Computed values

Within HSE06, a Zn atom (bonded to 1 H at 1.79 Å and 3 O at 1.90 to 1.98 Å; bonded to the added H; 1.4 Å into the amorphous In3GaZn2O8 from the interface) at an O vacancy with added 2 H (charge +2; 0.4 Å into the amorphous In3GaZn2O8 from the interface) in a stack of a-HfO2/a-In3GaZn2O8 stack (remark: one small model of the interface) is found to have an IAO partial charge on Zn in the ground state of 1.51 e.